Computed values

Crystal; System; Functional; Remark; 0/-2 trap level above the valence band edge of 4H-SiC [eV]
Si on C's site near the interface of SiO2 on 4H-SiC(11-20); 0.3 Å into the 4H-SiC from interface 2, at a site bonded to 1 O + 3 Si; HISS; "one site in one model; one charge is only metastable; includes a wider rearrangement of the stack; the same calculation in HSE06 missed its lab check"; 3.77